triclinic MoOCl4 [P-1] / r²SCAN+D4 / net moment: 0.00 μB per atom
tetragonal SnBaP [P4/nmm] / r²SCAN+rVV10 / density: 4.94 g/cm³ / energy above competing phases: 27 meV/atom / cohesive energy: 3.96 eV/atom / states at Fermi level: 0.34 per eV per atom
triclinic Mg2B2O5 / r2SCAN / electronic permittivity by r2SCAN: 2.69
orthorhombic TiLi2S3 [Immm] / r2SCAN / net moment: 0.00 μB per atom
tetragonal ScCsF4 [P4/mbm] / r²SCAN+rVV10 / density: 4.04 g/cm³ / energy above competing phases: 3 meV/atom / cohesive energy: 5.36 eV/atom
tetragonal Pd4Ge [I4/m] / PBE / net moment: 0.00 μB per atom
NaCu2NbS4 [Ama2] / HSE06 / computed least direct gap: 2.71 eV
monoclinic Ni3CrB4 [Pm] / r2SCAN / net moment: 0.04 μB per atom
SrAgAs [P63/mmc] / HSE06 / computed least direct gap: 0.43 eV
tetragonal Fe2Y2SrO7 [P4_2/mnm] / r²SCAN+U / energy of formation: -2.93 eV per atom
ScNbAs2 [P63/mmc], no spin / r2SCAN / energy of formation: -1.06 eV per atom
trigonal CdNaCsTe2 [P3m1] / HSEsol / computed band gap: 1.39 eV